Simulation summary

crystal	space group	case	functional	result	experiment
zincblende CdS	-	-2% uniaxial strain along [001]	GW (G₀W₀@PBE)	calculated direct band gap 1.880 eV	unstrained CdS (sphalerite, F-43m): band gap = 2.42 eV (298 K)
Mg₂CdZn₂Se₅	Imm2, no. 44	-	PBEsol	bulk modulus B 55 GPa	-